First-principles data

crystal & symmetry & case & functional & remark & result \\
\hline
PdSi2 & Fm-3m, no. 225 & - & r²SCAN & - & electronic density of states near the Fermi level (within about 0.4 eV) 0.270 states/eV per atom \\
SnCl3Br & Pmn2_1, no. 31 & at 3 GPa & HSE06+D3 & - & theoretical bandgap 4.0 eV \\
V2Sn & I4/mmm, no. 139 & - & HSE06 & - & enthalpy of formation -0.2 eV per atom \\
ScInGa2N4 & Cm, no. 8 & - & PBEsol & - & average volume per atom 11 Å³/atom \\
LiNi7 & Fm-3m, no. 225 & on the lattice of PtNi7 & PET-OMat-S (machine-learned potential) & without LO-TO splitting & maximum zone-center phonon frequency (no LO-TO splitting) 435 1/cm \\
Ta3NbPt & Cm, no. 8 & - & r²SCAN & - & theoretical density 15.88 g/cm³; nearest-neighbor distance averaged over all atoms 2.812 Å; a 10.10 Å; length of lattice vector b 3.406 Å; length of lattice vector c 7.111 Å; conventional-cell β 134.7 degrees \\
BaIn4Ge2Si & P4/mmm, no. 123 & - & HSE03 & - & electronic density of states near the Fermi level (within about 0.2 eV) 0.370 states/eV per atom \\
Hf2VSi2Ge & Cmmm, no. 65 & - & PBEsol+DMFT & - & theoretical bandgap 0.0 eV \\
TaMoAs2 & Imm2, no. 44 & - & LDA & - & average volume per atom 16 Å³/atom \\
MgZn3Si4As8 & P1, no. 1 & - & HSE06 & - & enthalpy of formation -0.3 eV per atom \\
Ag2B2SeTe3 & C2, no. 5 & - & HSE06 & - & theoretical lowest direct band-gap energy E_dir 1.817 eV; hole effective mass mh* harmonically averaged over directions 0.237 m_0 \\
OsHCl6 & C2/m, no. 12 & at 2 GPa & HSE06 & - & magnetization M 0.0 μB per atom \\